Calculated properties

Q: What does harmonic transition-state theory on RPBE//rev-vdW-DF2 give for the surface reaction Ni(cyclo[C(CHCH3)CHCHCHCH])(ads) → Ni(ads) + cyclo[C(CHCH3)CHCHCHCH](ads) on NiSi2(111) (Si termination) (remark: a bond is so stretched that an adsorbate may be little more than its pieces)?
A: The log10 of the forward rate constant in s⁻¹ (200 °C) is 11.6, the log10 of the forward rate constant in s⁻¹ (300 °C) is 11.7 and the log10 of the forward rate constant in s⁻¹ (400 °C) is 11.8.